First-principles data

According to HSE06 ΔSCF on r2SCAN+rVV10 geometries, an N atom (in C4H13MoN2; bonded to 2 C and Mo; N-C 1.46 Å, N-Mo 1.90 Å) of the adsorbed product of the step O-Mo(NMe2)3* → O-MoH(NMe2)2* + MeN=CH2 (earlier: Mo(NMe2)4 binds at O-H and loses NMe2 as HNMe2) on α-cristobalite SiO2(101) with 4.9 single silanols per nm² (coverage 0.61 per nm²) (remark: not checked against measurements; not fully relaxed in its magnetic state; the product may have lower forms) has a core-level N 1s binding-energy shift (relative to N bonded to 2 C and Mo in gaseous Mo(NMe2)4) of 0.97 eV.

According to HSE06 ΔSCF on r2SCAN+rVV10 geometries, an N atom (in C7H14HfN3; bonded to 2 C and Hf; accepting an H bond from N) of the adsorbed product of the step N-Hf(C5H5)(NMe2)2* + N2H4 → N-Hf(C5H5)(NMe2)(NHNH2)* + HNMe2 (earlier: HfCp(NMe2)3 binds at N-H and loses NMe2 as HNMe2) on β-Si3N4(0001) with 6.0 NH2 and 6.0 NH per nm² (coverage 0.67 per nm²) (remark: not checked against measurements; the product may have lower forms) has a N 1s core-level shift relative to N bonded to 2 C and one Hf in gas-phase CpHf(NMe2)3 of -1.32 eV.